First-principles data

SiO$_{2}$ on strain-free, (001)-oriented Si$_{0.25}$Ge$_{0.75}$, O atom (bonded to 2 Si at 1.62 to 1.68 Å with an angle of 161°; 3.4 Å from the defect's centre; 1.8 Å into the amorphous SiO2 from the interface) at a Ge dangling bond (backed by two Ge and one Si) (charge -1; 0.1 Å into the Si0.25Ge0.75 from the interface) in a stack | r²SCAN ΔSCF on HSE06 geometries (remark: atoms' shifts narrowly missed their lab check; one small model of the interface; the alloy is an ordered stand-in) | ΔBE(O 1s) vs. the interior mean of defect-free amorphous SiO$_{2}$: -1.19 eV
bare GaN (10$\bar{1}$0) substrate, O atom (bonded to 2 O) of intact adsorbed O3, adsorbate coverage of 1.01 per nm² | PBEsol ΔSCF on r²SCAN+rVV10 geometries (remark: not checked against measurements; at best metastable, as a reacted form is lower; less sure, as electrons probably drifted into a level that the hole pulls down) | core-level O 1s binding-energy shift relative to O bonded to 2 O in gaseous O$_{3}$: -8.84 eV
amorphous GaZnO_x (Ga/Zn = 1/2), O atom (neighbours Ga at 1.83 Å (which has 4 O), Zn at 1.88 Å (4 O), Zn at 1.92 Å (4 O); 3.75 Å from the defect) at an O vacancy (charge +2; the missing O was bonded to 1 Ga and 2 Zn; nearest metals Zn at 2.4 Å, Ga at 2.4 Å, Zn at 3.0 Å, Zn at 3.2 Å and Zn at 3.5 Å) | LAK ΔSCF on r²SCAN geometries (remark: not checked against measurements; a learned potential made the glass; without the cell's charged background, about 0.2 eV higher per unit of positive charge) | O 1s XPS binding energy shift vs. the mean over O atoms in the defect-free film: -0.48 eV
monoclinic HfO2(010) between Mo(110) electrodes, O atom (bonded to 4 Hf at 2.10 to 2.33 Å; 2.4 Å from the defect's centre; 4.1 Å into the monoclinic HfO2(010) from the electrode's outer plane) at H on O's site (1.8 Å into the monoclinic HfO2(010) from the electrode's outer plane) in a stack | LAK ΔSCF on r²SCAN geometries (remark: atoms' shifts narrowly missed their lab check; one small model of the interface; atoms move off their sites; the shift's zero is unsure by a few tenths of an eV) | ΔE$_{B}$(O 1s) with respect to the mean E$_{B}$ 3 to 5.5 Å from the metal in monoclinic HfO$_{2}$(010) without the defect: 0.04 eV
amorphous InGaZnO4 (cooled at 3 K/ps), O atom (neighbours Zn at 1.96 Å (which has 4 O), In at 2.10 Å (6 O), Zn at 2.14 Å (4 O), In at 2.20 Å (5 O)), defect-free, quenched sample 6 | r²SCAN ΔSCF (remark: not checked against measurements; a learned potential made the glass) | O 1s XPS binding energy shift vs. the mean over O atoms in the defect-free film: -0.57 eV
(001)-oriented monoclinic HfO$_{2}$ after surface hydroxylation (7.6 × 10¹⁴ OH/cm² in bridging sites), O atom (bonded to H and C; donating an H bond to O) of intact adsorbed HCOOH, adsorbate coverage of 0.95 per nm² | PBEsol ΔSCF on r²SCAN+rVV10 geometries (remark: not checked against measurements; at best metastable, as a reacted form is lower) | O 1s core-level shift with respect to the O atom bound to H and C in gaseous HCOOH: -1.70 eV
amorphous form of Ga$_{2}$O$_{3}$, O atom (neighbours Ga at 1.75 Å (which has 4 O), Ga at 1.80 Å (4 O); 2.48 Å from the defect) at an O vacancy holding two H (charge 0; as two H on metals; the missing O was bonded to 3 Ga; nearest metals Ga at 1.9 Å, Ga at 2.2 Å, Ga at 2.6 Å, Ga at 2.7 Å and Ga at 2.9 Å) | LAK ΔSCF on r²SCAN geometries (remark: not checked against measurements; a learned potential made the glass) | O 1s XPS binding energy shift vs. the mean over O atoms in the defect-free film: -0.92 eV
amorphous GaZnO_x (Ga/Zn = 1/1), O atom (neighbours Ga at 1.89 Å (which has 5 O), Ga at 1.91 Å (5 O), Zn at 2.09 Å (4 O), Zn at 2.32 Å (5 O); 3.71 Å from the defect) at an O vacancy (charge +2; the missing O was bonded to 1 Ga and 3 Zn; nearest metals Ga at 2.1 Å, Zn at 2.7 Å, Zn at 2.8 Å, Zn at 2.9 Å and Ga at 3.2 Å) | LAK ΔSCF on r²SCAN geometries (remark: not checked against measurements; a learned potential made the glass; includes a lasting rearrangement of the glass; without the cell's charged background, about 0.2 eV higher per unit of positive charge) | O 1s XPS binding energy shift vs. the mean over O atoms in the defect-free film: 0.00 eV
clean Al(111) surface, O atom (bonded to N, and to Al of the surface) of intact adsorbed NO, adsorbate coverage of 0.91 per nm² | RPBE ΔSCF on r²SCAN+rVV10 geometries (remark: not checked against measurements; at best metastable, as a reacted form is lower) | XPS chemical shift of O 1s vs. O bonded to 2 H in H$_{2}$O(g) (adsorbate-free surface work function added): -5.56 eV
am-SiO$_{2}$ with a surface OH concentration of 4.1 per nm², O atom (in a molecule with no bond to the surface; bonded to C and Si; accepting an H bond from O; one of 2 alike) of intact adsorbed SiPh(OMe)3, adsorbate coverage of 0.69 per nm² | PBEsol ΔSCF on r²SCAN+rVV10 geometries (remark: not checked against measurements; one small patch, and a learned potential made the glass; the surface is metastable, as it has a lower form) | core-level O 1s binding-energy shift (relative to O bonded to C and Si in gaseous SiPh(OMe)3): 0.39 eV
rutile TiO2 (P42/mnm), vanadium (V, which isn't a vacancy) on Ti's site, charge +1, atom: O with 1 V at 1.76 Å and 2 Ti at 2.08 to 2.13 Å, 1.8 Å from the defect | r²SCAN ΔSCF (remark: such values missed their lab check) | O 1s BE shift vs. pristine crystal: 0.35 eV | O 1s BE shift due to initial-state effects, relative to the perfect lattice: 0.58 eV | final-state term of the O 1s CLS (referenced to the defect-free bulk): -0.23 eV
hydroxylated α-Al$_{2}$O$_{3}$(0001) surface with 15.3 bridging OH groups per nm², O atom (in C5CrO5; bonded to C; 5.4 Å above the adsorbate-free surface's top heavy atom) of the adsorbed product of the step Cr(CO)6 → Cr(CO)5* + CO, adsorbate coverage of 0.73 per nm² | r²SCAN ΔSCF on r²SCAN+rVV10 geometries (remark: not checked against measurements; the product may have lower forms) | O 1s binding energy shift relative to O bonded to C in gas-phase Cr(CO)$_{6}$: -2.55 eV | ΔBE_initial(O 1s) vs. O bonded to C in Cr(CO)$_{6}$(g): -1.80 eV | final-state contribution to the O 1s core-level shift relative to O bonded to C in gas-phase Cr(CO)$_{6}$: -0.75 eV
amorphous In-Ga-Zn oxide (In:Ga:Zn = 5:1:6), O atom (neighbours In at 2.12 Å (which has 5 O), In at 2.15 Å (6 O), In at 2.21 Å (3 O); 3.06 Å from the defect) at an O vacancy with one H 2.1 Å away (charge -1; as H on metal; the missing O was bonded to 2 In and 2 Zn; the metals nearest to the vacant site are In at 1.4 Å, Zn at 2.2 Å, Zn at 2.6 Å, Zn at 2.7 Å and In at 2.7 Å) | LAK ΔSCF on r²SCAN geometries (remark: not checked against measurements; a learned potential made the glass; the structure isn't a minimum in HSE06; it may ionize in a larger cell; metals trap two of the electrons, and in HSE06 such forms are almost never as stable as charge +1; without the cell's charged background, about 0.2 eV higher per unit of positive charge) | O 1s XPS binding energy shift vs. the mean over O atoms in the defect-free film: -0.68 eV
amorphous GaZnO_x (Ga/Zn = 2/1), O atom (neighbours Ga at 1.84 Å (which has 4 O), Ga at 1.88 Å (3 O), Zn at 1.94 Å (4 O); 2.94 Å from the defect) at an O vacancy (charge 0; the missing O was bonded to 3 Ga; nearest metals Ga at 1.4 Å, Ga at 1.9 Å, Ga at 2.7 Å, Zn at 3.2 Å and Ga at 3.5 Å) | LAK ΔSCF on r²SCAN geometries (remark: not checked against measurements; a learned potential made the glass) | O 1s XPS binding energy shift vs. the mean over O atoms in the defect-free film: -0.77 eV
amorphous In-Zn oxide (In:Zn = 1:3), O atom (neighbours Zn at 1.95 Å (which has 4 O), Zn at 2.01 Å (4 O), Zn at 2.02 Å (4 O), In at 2.28 Å (6 O)), defect-free, quenched sample 5 | LAK ΔSCF on r²SCAN geometries (remark: not checked against measurements; a learned potential made the glass) | O 1s XPS binding energy shift vs. the mean over O atoms in the defect-free film: -0.23 eV
amorphous InZnO_x (In/Zn = 1/2), O atom (neighbours Zn at 1.94 Å (which has 4 O), Zn at 2.03 Å (3 O), In at 2.11 Å (5 O), Zn at 2.22 Å (5 O); 3.25 Å from the defect) at an O vacancy (charge 0; the missing O was bonded to 3 In and 2 Zn; nearest metals Zn at 1.6 Å, In at 1.9 Å, In at 2.4 Å, Zn at 2.4 Å and In at 2.7 Å) | HSE06 ΔSCF on r²SCAN geometries (remark: not checked against measurements; a learned potential made the glass; includes a lasting rearrangement of the glass) | O 1s XPS binding energy shift vs. the mean over O atoms in the defect-free film: -0.43 eV
bare Cu$_{2}$O (111) substrate, O atom (bonded to C; one of 5 alike) of intact adsorbed Mo(CO)6, adsorbate coverage of 0.81 per nm² | HSE06 ΔSCF on r²SCAN+rVV10 geometries (remark: not checked against measurements; another termination may be more stable; the surface is metastable, as it has a lower form; partly dissociated, with a bond stretched by over 18%; includes a rearrangement of the slab; a bond of the surface opens; less sure, as electrons probably drifted into a level that the hole pulls down) | core-level O 1s binding-energy shift relative to O bonded to C in gaseous hexacarbonylmolybdenum: -1.18 eV
Si$_{4}$O$_{5}$N$_{2}$ layer on the (001) surface of silicon, O atom (bonded to 2 Si at 1.62 to 1.63 Å with an angle of 122°; 5.1 Å from the defect's centre; 4.5 Å into the amorphous Si4O5N2 from the other interface) at an O vacancy with added 2 F (charge 0; 1.5 Å into the amorphous Si4O5N2 from the interface) in a stack | r²SCAN ΔSCF on HSE06 geometries (remark: atoms' shifts narrowly missed their lab check; one small model of the interface) | ΔBE(O 1s) vs. the interior mean of defect-free amorphous Si$_{4}$O$_{5}$N$_{2}$: -0.30 eV
HfO$_{2}$ (monoclinic, (001) orientation) on SiO$_{2}$ (amorphous), O atom (bonded to 2 Si at 1.62 to 1.64 Å with an angle of 146°; 1.8 Å from the defect's centre; 2.6 Å into the amorphous SiO2 from the interface) at interstitial H (charge +1; 1.7 Å into the amorphous SiO2 from the interface) in a stack | HSE06 ΔSCF (remark: atoms' shifts narrowly missed their lab check; one small model of the interface; includes this model's interface dipole) | shift in the oxygen 1s binding energy from its average in the interior of the monoclinic HfO$_{2}$ in the structure without the defect: 2.48 eV
hydroxylated hexagonal La2O3(0001), with 10.0 OH per nm², surface O atom (bonded to 5 La; 3.3 Å below the adsorbate-free surface's top heavy atom) beside reacted XeF2 (split into Xe (with no bond to the surface) and 2 × F (on La)), coverage 0.83 per nm² | r²SCAN ΔSCF on r²SCAN+rVV10 geometries (remark: its lab check passed, but had no case like this; one of several forms of this termination; the surface is metastable, as it has a lower form; the substrate's O line converged slowly; other products may be lower; a little less sure, as it converged slowly) | XPS chemical shift of O 1s from the substrate component: -0.25 eV | final-state (screening) contribution to the O 1s binding energy shift from the substrate line: -0.17 eV
amorphous HfO2 on amorphous InGaZnO4, O atom (bonded to 1 Zn at 2.06 Å and 3 In at 2.12 to 2.18 Å; 5.3 Å from the defect's centre; 4.7 Å into the amorphous InGaZnO4 from the other interface) at an O vacancy (charge +2; 6.3 Å into the amorphous InGaZnO4 from the interface) in a stack | HSE06 ΔSCF (remark: atoms' shifts narrowly missed their lab check; one small model of the interface; includes a wider rearrangement of the stack; atoms move off their sites) | ΔBE(O 1s) vs. the interior mean of defect-free amorphous InGaZnO$_{4}$: 0.34 eV
a-SiO$_{2}$/a-InGaZnO$_{4}$ stack, O atom (bonded to 1 H at 0.97 Å, 1 Zn at 2.12 Å and 2 In at 2.16 to 2.26 Å; bonded to the added H; 2.1 Å into the amorphous InGaZnO4 from the interface) at a Ga vacancy with added 2 H (charge +1; 2.1 Å into the amorphous InGaZnO4 from the interface) in a stack | HSE06 ΔSCF (remark: atoms' shifts narrowly missed their lab check; one small model of the interface; includes a wider rearrangement of the stack; an unsure alignment; atoms move off their sites) | O 1s CLS vs. the same atom with the defect absent: 1.85 eV
Al$_{2}$O$_{3}$/Al$_{0.25}$Ga$_{0.75}$N(0001) interface, O atom (bonded to 3 Al at 1.73 to 1.94 Å; 1.9 Å from the defect's centre; 4.2 Å into the amorphous Al2O3 from the interface at the Ga face (0001) of Al0.25Ga0.75N) at an O vacancy (charge 0; 2.7 Å into the amorphous Al2O3 from the interface at the Ga face (0001) of Al0.25Ga0.75N) in a stack | PBEsol ΔSCF on HSE06 geometries (remark: atoms' shifts narrowly missed their lab check; one small model of the interface; the glass has partly ordered; atoms move off their sites) | ΔBE(O 1s) vs. the interior mean of defect-free amorphous Al$_{2}$O$_{3}$: -0.55 eV | initial-state O 1s CLS vs. the mean line of the defect-free a-Al$_{2}$O$_{3}$ interior: -0.37 eV | final-state contribution to the O 1s core-level shift relative to the mean line inside defect-free amorphous Al$_{2}$O$_{3}$: -0.18 eV
amorphous In-Ga oxide (In:Ga = 2:1), O atom (neighbours Ga at 1.98 Å (which has 5 O), In at 2.14 Å (5 O), In at 2.18 Å (6 O), In at 2.27 Å (6 O)), defect-free, quenched sample 8 | r²SCAN ΔSCF (remark: not checked against measurements; a learned potential made the glass) | O 1s XPS binding energy shift vs. the mean over O atoms in the defect-free film: -0.18 eV
rhombohedral perovskite lanthanum aluminate, calcium replacing lanthanum (CaLa), charge -1, atom: O with 2 Al at 1.89 Å, 1 Ca at 2.50 Å and 3 La at 2.65 to 2.86 Å, 2.5 Å from the defect | r²SCAN ΔSCF (remark: such values missed their lab check) | O 1s BE shift vs. pristine crystal: -0.21 eV | O 1s BE shift due to initial-state effects, relative to the perfect lattice: -0.30 eV | final-state term of the O 1s CLS (referenced to the defect-free bulk): 0.09 eV
(001) silicon with Hf$_{0.5}$Zr$_{0.5}$O$_{2}$ over an interlayer of SiO$_{2}$, O atom (bonded to 2 Si at 1.64 to 1.67 Å with an angle of 141°; 3.4 Å from the defect's centre; 1.0 Å into the amorphous SiO2 from the Si/SiO2 interface at the channel's upper face) at a Si dangling bond (backed by three Si) (charge 0; spin moment 1 μB; 0.6 Å into the Si from the Si/SiO2 interface at the channel's upper face) in a stack | r²SCAN ΔSCF on HSE06 geometries (remark: atoms' shifts narrowly missed their lab check; one small model of the interface; the mean of any spin-split line) | O 1s CLS vs. the same atom with the defect absent: -0.02 eV
a-Al$_{2}$O$_{3}$/a-In$_{3}$GaZn$_{2}$O$_{8}$ stack, O atom (bonded to 1 H at 0.99 Å, 1 Al at 1.99 Å, 1 Zn at 2.07 Å and 1 In at 2.39 Å; bonded to the added H; 0.7 Å into the amorphous In3GaZn2O8 from the interface) at an In vacancy with added 2 H (charge +1; 1.5 Å into the amorphous In3GaZn2O8 from the interface) in a stack | r²SCAN ΔSCF on HSE06 geometries (remark: atoms' shifts narrowly missed their lab check; one small model of the interface; includes a wider rearrangement of the stack) | O 1s CLS vs. the same atom with the defect absent: 1.81 eV
amorphous InGaZnO_x (In/Ga/Zn molar ratio 1/3/2), O atom (of those within 4 Å) whose 1s level changes most at interstitial H (charge -1) | HSE06 ΔSCF on r²SCAN geometries (remark: not checked against measurements; a learned potential made the glass; without the cell's charged background, about 0.2 eV higher per unit of positive charge; some sites aren't minima in HSE06; some sites include a lasting rearrangement of the glass; most sites probably have a lower form) | average O 1s binding energy shift of 31 sites with respect to the O average in the defect-free film: -0.33 eV | XPS binding-energy shift of O 1s from the oxygen average in the defect-free film (lowest value among 31 sites): -1.14 eV | O 1s core-level binding energy shift relative to the O average in the defect-free film (maximum over 31 sites): 0.33 eV | O 1s XPS binding energy shift from the oxygen average of the defect-free film, mean of the 8 sites coordinated to 2 Ga and 1 Zn: 0.01 eV | O 1s XPS binding energy shift from the oxygen average of the defect-free film, mean of the 3 sites coordinated to 2 Ga and 2 Zn: -0.06 eV | O 1s ⟨ΔE$_{b}$⟩ over the 3 sites with bonds to 1 In, 2 Ga and 1 Zn (zero at the mean O binding energy of the film without defects): 0.00 eV
amorphous In-Ga-Zn oxide (In:Ga:Zn = 2:1:3), O atom (neighbours Ga at 1.80 Å (which has 4 O), In at 2.05 Å (5 O), Zn at 2.08 Å (5 O); 2.51 Å from the defect) at an O vacancy holding two H (charge 0; as two H on metals; the missing O was bonded to 1 Ga and 3 Zn; nearest metals Zn at 1.9 Å, Zn at 2.0 Å, Zn at 2.5 Å, Ga at 3.2 Å and Zn at 3.3 Å) | LAK ΔSCF on r²SCAN geometries (remark: not checked against measurements; a learned potential made the glass) | O 1s XPS binding energy shift vs. the mean over O atoms in the defect-free film: -0.43 eV
clean Co(0001) surface, O atom (bonded to C, and to Co of the surface; one of 2 alike) of intact adsorbed tricarbonyl(1,3-cyclohexadiene)ruthenium, adsorbate coverage of 1.19 per nm² | RPBE ΔSCF on r²SCAN+rVV10 geometries (remark: not checked against measurements) | core-level O 1s binding-energy shift (relative to O bonded to C in gaseous Ru(chd)(CO)3, after adding the adsorbate-free surface's work function): -3.41 eV
amorphous InGaZnO_x (In/Ga/Zn molar ratio 1/2/1), O atom (neighbours Ga at 1.80 Å (which has 4 O), Ga at 1.85 Å (4 O), Zn at 2.11 Å (4 O); 2.68 Å from the defect) at an O vacancy holding one H (charge -1; as H on metal; the missing O was bonded to 2 Ga and 1 Zn; nearest metals Ga at 1.4 Å, Ga at 2.1 Å, Zn at 2.6 Å, Ga at 2.9 Å and Ga at 3.1 Å) | r²SCAN ΔSCF (remark: not checked against measurements; a learned potential made the glass; it may ionize in a larger cell; metals trap two of the electrons, and in HSE06 such forms are almost never as stable as charge +1; without the cell's charged background, about 0.2 eV higher per unit of positive charge) | O 1s XPS binding energy shift vs. the mean over O atoms in the defect-free film: -0.35 eV
α-tin monoxide, tin vacancy adjacent to yttrium replacing tin (VSn–YSn), charge -1, atom: O with 2 Sn at 2.12 to 2.25 Å, 1 Y at 2.18 Å and 1 O at 2.62 Å, part of the defect | PBEsol ΔSCF on r²SCAN geometries (remark: such values missed their lab check) | O 1s BE shift vs. pristine crystal: -0.77 eV